Within r²SCAN, the (111) surface of A15 Nb3Ge [Pm-3n] is found to have a surface energy γ of 2.03 J/m2.

Mg4VO5 [I4/mmm] (start: HSE06) was studied in spin-polarised G0W0 from HSE06 (with r2SCAN+U's spin-orbit coupling added), where its HSE06+G0W0 band gap with spin-orbit coupling equals 3.46 eV, its CBM spin splitting (G0W0+SOC, HSE06 starting point) equals 0.00 eV and its E(lowest empty d) − E_CBM (G₀W₀/HSE06 + SOC) equals 1.10 eV.

Within r²SCAN, GaAl3N4 [Pm, monoclinic] is found to have a net magnetization of 0.00 μB per atom.

Within r²SCAN, a LiCa4B3N6(100) slab [Im-3m, cubic] is found to have an ionisation energy of 2.36 eV.